First-principles data

* Sc$_{8}$PdCu$_{2}$ in C2/m, monoclinic: r2SCAN meta-GGA unit-cell parameter a 16.01 angstrom, unit-cell parameter b 4.736 angstrom, unit-cell parameter c 6.320 angstrom, calculated density 4.355 g/cc, nearest-neighbor distance averaged over all atoms 2.622 angstrom, interaxial angle β in the conventional cell 109.2 degrees
* hexagonal La$_{2}$O$_{2}$S, arsenic incorporated on the sulfur sublattice, 25% As doping, +3% biaxial strain in the (0001) plane: DFT (PBEsol) unit-cell parameter a 4.141 angstrom, unit-cell parameter c 6.802 angstrom, mean distance between the dopant and its 6 nearest neighbours 3.091 angstrom, relative change in volume per atom 1.776 %
* MgCd2ZnS4 in R3m: HSE06 hybrid DFT unit-cell parameter a 4.036 angstrom, unit-cell parameter c 39.78 angstrom, calculated density 3.931 g/cc, nearest-neighbor distance averaged over all atoms 2.446 angstrom, minimum atomic pair distance r$_{min}$ 2.347 angstrom
* ordered GaP$_{0.75}$As$_{0.25}$ in R3m, rhombohedral, cadmium incorporated on the gallium sublattice (site 6 of 8), 1-in-24 replacement: r2SCAN meta-GGA unit-cell parameter a 3.905 angstrom, unit-cell parameter c 76.44 angstrom, mean distance between the dopant and its 4 nearest neighbours 2.512 angstrom, relative change in volume per atom 0.872 %
* Mg$_{3}$Pt$_{3}$Al$_{2}$ in P6$_{3}$/mcm, hexagonal, tin incorporated on the aluminum sublattice, 1-in-8 replacement: r2SCAN meta-GGA unit-cell parameter a 7.645 angstrom, unit-cell parameter c 5.294 angstrom, mean distance between the dopant and its 8 nearest neighbours 2.753 angstrom, relative change in volume per atom 1.797 %
* Li$_{2}$TiO$_{3}$ in C2/c, monoclinic: r2SCAN meta-GGA unit-cell parameter a 5.146 angstrom, unit-cell parameter b 8.573 angstrom, unit-cell parameter c 5.032 angstrom
* Tl$_{4}$SiS$_{4}$ in Cc, monoclinic, mercury incorporated on the thallium sublattice (site 1 of 4), 1-in-16 replacement: HSE06 hybrid DFT unit-cell parameter a 12.96 angstrom, unit-cell parameter b 11.60 angstrom, unit-cell parameter c 7.807 angstrom, mean distance between the dopant and its 9 nearest neighbours 3.353 angstrom, relative change in volume per atom -0.672 %
* CuSi2P3 in Cc, Se substituting for P (site 2 of 3), 1 in 18: r2SCAN meta-GGA unit-cell parameter a 6.396 angstrom, unit-cell parameter b 11.11 angstrom, unit-cell parameter c 6.400 angstrom, mean distance between the dopant and its 4 nearest neighbours 2.459 angstrom, relative change in volume per atom 0.985 %